Simulation summary

Sc5HfN5 (No. 12), 3 GPa; PBEsol; average volume per atom 12 Å³/atom
Ce2FeRuSi2 (No. 115); PBEsol; average volume per atom 18 Å³/atom
WNi5Al4 (No. 123), (001) biaxial strain, ε = -3%; HSE06; average volume per atom 12 Å³/atom
Nb2SbO7F (Cmmm), +1.5% biaxial strain in the (001) plane; SevenNet-l3i5 (machine-learned potential); average volume per atom 13 Å³/atom